| compound | case | functional | remark | result |
|---|---|---|---|---|
| amorphous In-Zn oxide (In:Zn = 1:2) | O atom (of those within 4 Å) whose 1s level changes most at interstitial H (charge -1) | HSE06 on r2SCAN geometries | such values missed their lab check; a learned potential made the glass; some sites may ionize in a larger cell; some sites aren't minima in HSE06; some sites include a lasting rearrangement of the glass; most sites probably have a lower form | average magnitude of C_Q = e²qQ/h for ¹⁷O across 8 sites 2.89 MHz; smallest magnitude of C_Q = e²qQ/h for ¹⁷O among 8 sites 1.12 MHz; ¹⁷O C_Q magnitude (max of 8 sites) 5.13 MHz; standard deviation (1σ) of the magnitude of the ¹⁷O quadrupolar coupling constant C_Q over 8 sites 1.25 MHz |
| breakdown of CH3NCH already adsorbed on N/Ti-terminated TiN(100) into CH3N* and CH* | - | RPBE//rev-vdW-DF2 | - | forward activation barrier from the adsorbed reactant 1.70 eV |
| amorphous In-Ga-Zn-O (In:Ga:Zn = 1:2:1) | O atom (bonded to 2 Ga and 1 Zn; to 2 Ga and 2 Zn without the defect; 3.03 Å from the defect) at an O vacancy (charge 0; the missing O was bonded to 1 In, 2 Ga and 1 Zn; nearest metals In at 1.4 Å, Ga at 1.8 Å, Zn at 2.5 Å, Ga at 2.5 Å and Ga at 3.5 Å) | HSE06 on r2SCAN geometries | such values missed their lab check; a learned potential made the glass | ¹⁷O quadrupolar coupling constant C_Q 3.13 MHz |
| InGaZnO4 in the amorphous state | O atom (bonded to 1 In, 1 Ga and 1 Zn; 3.85 Å from the defect) at an O vacancy holding two H (charge +2; as one H on metal and a hydroxyl; the missing O was bonded to 3 In and 1 Zn; nearest metals Zn at 1.7 Å, In at 2.2 Å, In at 2.3 Å, In at 2.5 Å and Zn at 3.0 Å) | HSE06 on r2SCAN geometries | such values missed their lab check; a learned potential made the glass | ¹⁷O quadrupolar coupling constant C_Q 4.43 MHz |
| amorphous ZrO2 on amorphous Al2O3 | Al atom (bonded to 5 O at 1.83 to 1.95 Å; 4.4 Å from the defect's centre; 1.0 Å into the amorphous Al2O3 from the interface) at interstitial H (charge +1; 2.2 Å into the amorphous Al2O3 from the interface) in a stack | PBEsol ΔSCF on HSE06 geometries | atoms' shifts narrowly missed their lab check; one small model of the interface; includes a wider rearrangement of the stack; the frozen core made Al's shifts 12% off in test molecules | Al 2p binding energy shift with respect to the same atom without the defect 0.09 eV; initial-state component of the Al 2p CLS vs. the same atom in the defect-free cell 0.09 eV; final-state (screening) contribution to the Al 2p binding energy shift relative to the same atom in the defect-free structure 0.00 eV |
| an O vacancy with added N near the interface of amorphous Al2O3 on amorphous In3GaZn2O8 | 0.6 Å into the amorphous In3GaZn2O8 from interface 2 | HSE | one site in one model | total spin magnetic moment (q = 0) 1 μ_B; closest-neighbor bond length of the N atom, to Al, charge state 0 1.837 angstrom; partial charge of the nitrogen atom from intrinsic atomic orbitals, charge state 0 -0.69 e; peak single-atom spin from Hirshfeld population analysis, on N, in the 0 charge state 0.75 μ_B |
| Ga2O3 in the amorphous state | O atom (neighbours Ga at 1.87 Å (which has 4 O), Ga at 1.88 Å (5 O), Ga at 2.02 Å (5 O); 2.95 Å from the defect) at an O vacancy holding one H (charge 0; as H on metal; the missing O was bonded to 3 Ga; nearest metals Ga at 1.9 Å, Ga at 2.0 Å, Ga at 3.0 Å, Ga at 3.0 Å and Ga at 3.0 Å) | r²SCAN | not checked against measurements; a learned potential made the glass; this form is never the stable one in HSE06 | ¹⁷O isotropic hyperfine coupling constant -54.1 MHz; ¹⁷O hyperfine principal value (smallest in magnitude) -42.1 MHz; intermediate-magnitude ¹⁷O A-tensor principal component -42.4 MHz; largest-magnitude principal component of the oxygen-17 hyperfine interaction -77.9 MHz |
| gaseous Mg(OMe)2 | name: dimethoxomagnesium | ωB97X-D3(BJ) | - | Mg(center)–O(ligand) distance 1.761 angstrom; angle O-Mg-O 180 degrees |
| thermal ALD of Mo on Mo(110) from MoO2(acac)2, then O2, then CH3OH | doses: 10 Pa for 2 s then 100 Pa for 10 s then 100 Pa for 10 s, with 5 s purges, acac: acetylacetonate | a mean-field microkinetic model on RPBE//rev-vdW-DF2 (worse than guessing on published processes) | this model missed its lab check; the model has no sink for the precursor's carbon, so any that stays limits growth; saturation is unsure, as dense layers rebuild the surface; no growth of Mo, with solid Mo4O11 favoured; that may be false, as this functional puts deposition too far uphill | net growth per cycle (GPC) of Mo at 300 °C 0.00 atoms/nm²; net growth per cycle (GPC) of Mo at 400 °C 0.00 atoms/nm² |
| decomposition of adsorbed CHNH to adsorbed CH and adsorbed NH on Al-terminated θ-CuAl2(001) | - | r2SCAN+rVV10//rev-vdW-DF2 | not checked against measurements | ΔEr (each adsorbed species calculated separately) -1.64 eV |
| Fe3 cluster adsorbed on the clean (-111) surface of monoclinic HfO2 | lowest-energy geometry found, no chemical reaction with the support | GGA-PBEsol | the same calculation in r2SCAN+rVV10 missed its lab check; rests on an intact structure that is metastable against reacting with the surface | binding energy per atom relative to isolated adatoms (positive = bound) 1.30 eV; ΔE for detaching one adatom to infinite separation on the surface 2.08 eV |
| diamond-cubic germanium | B-H pair (B_{Ge}–H_{i}), at the measured lattice, charge 0, C3v symmetry, local vibrational mode: the 2nd highest of 4, 2-fold degenerate | RPBE | - | harmonic mode frequency ω (64-site supercell, Brillouin zone sampled at one point) 607 cm-1 |
| reaction MoClBr2(g) + e⁻ → MoClBr⁻(g) + Br(g) | - | CCSD(T)//ωB97X-D3(BJ) | not checked against measurements | reaction threshold energy from thermochemistry at 0 K 0.73 eV |
| wz-AlN:Ca,Ti with 8.33% Ca and 8.33% Ti as percentages of all cation sites | (0001) film, equibiaxial strain +1%, one SQS realization, cell contents Al40Ca4Ti4N48 | DFT-LDA | the same calculation in r2SCAN+rVV10 missed its lab check | thickness coupling coefficient kt² 14.1 % |
| the gas-phase reaction HN(CH3)2 + Si(NH2)(OSiH3)3 → NH3 + Si(OSiH3)3(N(CH3)2) | second reactant: a molecular model of an amino group on oxide; surface modeled: silicon oxynitride | ωB97X-D3(BJ) | - | ΔS‡(298 K, 1 bar) relative to separated reactants on the singlet surface -222.1 J/(mol K); ΔE_ZPE (singlet TS minus separated reactants) 0.8 kJ/mol |
| rutile TiO2 with 1 Pb for Ti and 1 O vacancy in 12 formula units | lowest arrangement found, stress-free, space group Pm, the ideal rutile cell's axes a ≤ b | GGA-PBEsol | not checked against measurements; the rutile cell is partly reconstructed; the rutile cell can't hold a distortion that may lower it; undoped rutile TiO2 comes out much too soft; includes local shifts around the defects | polar displacement parallel to a averaged over titanium sites 0.007 angstrom; average polar displacement of Ti along b 0.007 angstrom; mean polar off-centring of titanium along the c axis 0.047 angstrom |